Calculated properties

DFT (PBE) predicts that Nb4V2C3 (C2/m, no. 12) has a V/N of 13.2 Å3/atom.
rVV10 gives P at the Se position (P(Se)) in MoSSe (P-6m2, no. 187) (1 in every 8 substituted) a calculated energy gap between occupied and unoccupied states of 0.000 eV.
r2SCAN meta-GGA predicts that neutral interstitial Li (Li(i)) in cubic SrF2 (Fm-3m, no. 225) (calculated in a cell of 24 atoms) has a calculated largest eigenvalue gap in the neighborhood of the Fermi level of 7.245 eV and a calculated energy gap between occupied and unoccupied states of 0.000 eV.
vdW-DF predicts that InGa3AlPAs4 (Cm) has a conduction-band effective mass of 0.06 m_0.
DFT-LDA gives B substituting for C in a sheet of C (1 in 54) (remark: doubtful: it includes the strain energy of another functional's geometry) a substitution energy E_sub of 0.83 eV.
r2SCAN meta-GGA predicts that In substituting for Mo in WMoSTe3 (P3m1) (1 in 4) has a highest spin magnetic moment among all atomic sites of 0.103 μB.
revPBE gives AlGa2B3N3P3 (P31m) a harmonic mean of the directional hole effective masses of 0.408 m_0 and a ΔH_mix relative to AlBNP (P3m1) and GaBNP (P3m1) of -1.154 meV/atom.
PW91 gives a neutral Si vacancy defect (Vac(Si)) in CoNi3Si8 (Pm-3m, no. 221) (24-site supercell, all Δμ = 0 relative to the elemental phases) (remark: doubtful: it includes the strain energy of another functional's geometry) a ΔEf of 1.28 eV.
optB88-vdW gives a ZrSiC2(11-20) slab (R3m, no. 160) (slab thickness = 6.6 Å) (remark: doubtful: it includes the strain energy of another functional's geometry) an E_surf of 1.66 J/m².
r2SCAN meta-GGA gives CsRbPtCl6 (F-43m) a harmonic mean of the directional hole effective masses of 3.484 m_0.
PBE0@PBE gives a scheelite-type PbWO4(001) slab (slab thickness = 6.0 Å) an E_vac − E_VBM of 8.44 eV.
DFT (PBEsol) gives Th2SiGe (Pmc21, no. 26) a density of states N(E) averaged over approximately EF ± 0.2 eV of 0.617 states/eV per atom, an arithmetic mean of the Voigt and Reuss shear moduli of 38.99 GPa, a Hill Young's modulus EH of 103.4 GPa, a Poisson's ratio from the Hill-averaged bulk and shear moduli of 0.326, an aggregate compressional wave velocity VP of 3.950 km/s and a polycrystalline shear wave velocity of 2.006 km/s.
HSE06 hybrid DFT predicts that the (100) surface of Mg5S3Te2 (I-4m2) (4.3 Å film) has a calculated Eg of 2.63 eV.
DFT (PBEsol) predicts that Na2Sb2Te3Se (Pm) has a V/N of 29.4 Å3/atom.
r2SCAN+D3(BJ) gives HfTa4C5 (C2/m) a density of states N(E) averaged over approximately EF ± 0.4 eV of 0.265 states/eV per atom.
DFT (PBE) gives a NaGe2N3(110) slab (Cmc21, no. 36) (slab thickness = 10.1 Å) an E_vac − E_VBM of 4.67 eV.
HSE06@PBE gives a SnSiO4(010) slab (Cmmm, no. 65) (slab thickness = 16.1 Å) an electron affinity χ of 5.22 eV.
r2SCAN meta-GGA predicts that Ge at the Sc position (Ge(Sc)) in InScGa2O6 (R3, no. 146) (1 in every 4 substituted) has a substitution energy E_sub of 7.26 eV.
HSE06@PBE gives a PbZnSSe(10-10) slab (P63mc, no. 186) (slab thickness = 10.2 Å) an E_vac − E_VBM of 5.73 eV.
r2SCAN+rVV10 gives alpha-GeSe an E_form of -0.21 eV per atom. As measured, it has a formation enthalpy of -50.3 kJ/mol (298.15 K).
MACE-MPA-0 (machine-learned potential) predicts that a GeSi2N4(010) slab (P21/m, no. 11) (slab thickness = 4.4 Å) has an E_surf of 2.26 J/m².
rev-vdW-DF2 predicts that a NbW2Mo(010) slab (Imm2, no. 44) (slab thickness = 9.1 Å) (remark: doubtful: it includes the strain energy of another functional's geometry) has an E_surf of 3.18 J/m².
DFT (PBE) predicts that a neutral F vacancy defect (Vac(F)) (site 4 of 4) in beta-AlF3 (in the fluorine-rich limit, using a cell of 24 atoms) has a ΔEf of 6.65 eV.
LAK gives RhCo2NiAl4 (P4/mmm, no. 123) a net magnetization of 0.19 μB per atom.